crystal	symmetry	case	functional	remark	result
Co3Ag3Sb2	P4mm	Sn substituting for Sb (13-fold site), 12.5% Sn	optB88-vdW	-	density of states N(E) averaged over approximately EF ± 0.4 eV 0.912 states/eV per atom; spin polarization near the Fermi level -38.24 %; total spin moment per cell 13.39 μ_B; largest atomic spin magnetic moment 1.442 μ_B
orthorhombic Ni2Si	Pnma	-	DFT (PBEsol)	-	density of states N(E) averaged over approximately EF ± 0.4 eV 0.413 states/eV per atom
tetragonal BaCu2PAs	I4mm	Si_As defect, 1 in 5	DFT (PBEsol)	-	density of states N(E) averaged over approximately EF ± 0.4 eV 0.399 states/eV per atom
hexagonal Ba2Ag2CS	P-6m2	As_C defect, 1 in 4	DFT (PBE)	doubtful	density of states N(E) averaged over approximately EF ± 0.4 eV 0.283 states/eV per atom
Sc2PBr3	P4/mmm	neutral Br vacancy (4-fold site), 24-atom cell	DFT-LDA	doubtful	density of states N(E) averaged over approximately EF ± 0.4 eV 0.454 states/eV per atom
trigonal Cd2SnSe3	P-3m1	Ga_Sn defect, 1 in 4	DFT (PBE)	-	density of states N(E) averaged over approximately EF ± 0.4 eV 0.159 states/eV per atom
trigonal GeSi4C	P3m1	-	GFN1-xTB (tight binding)	-	density of states N(E) averaged over approximately EF ± 0.4 eV 0.073 states/eV per atom
trigonal Pd2In2Bi	P3m1	-	r2SCAN meta-GGA	-	density of states N(E) averaged over approximately EF ± 0.4 eV 0.404 states/eV per atom
Ta6Ni16Si7	Fm-3m	Bi substituting for Si (site 1 of 2), 1 in 7	r2SCAN meta-GGA	-	density of states N(E) averaged over approximately EF ± 0.4 eV 0.677 states/eV per atom
monoclinic Si6C5Ge	Cm	As_C defect (site 3 of 5), 1 in 15	PBE+D3	-	density of states N(E) averaged over approximately EF ± 0.4 eV 0.161 states/eV per atom
trigonal VSiC2	P3m1	-	DFT (PBE)	-	density of states N(E) averaged over approximately EF ± 0.4 eV 0.450 states/eV per atom
ZrTiN2	R-3m	neutral O interstitial, 28-atom cell	DFT (PBE)	-	density of states N(E) averaged over approximately EF ± 0.4 eV 0.355 states/eV per atom
GeSiC	C2/m	-	DFT (PBE)	-	density of states N(E) averaged over approximately EF ± 0.4 eV 0.082 states/eV per atom
tetragonal MgRuSn4	I4/mcm	V_Mg⁰ defect, 24-atom cell	r2SCAN meta-GGA	doubtful	density of states N(E) averaged over approximately EF ± 0.4 eV 0.237 states/eV per atom
tetragonal Ni2Zn2SbAs	P4mm	-	DFT (PBEsol)	-	density of states N(E) averaged over approximately EF ± 0.4 eV 0.397 states/eV per atom
monoclinic Ta3VSe8	C2/m	-	PBE+D3(BJ)	-	density of states N(E) averaged over approximately EF ± 0.4 eV 0.433 states/eV per atom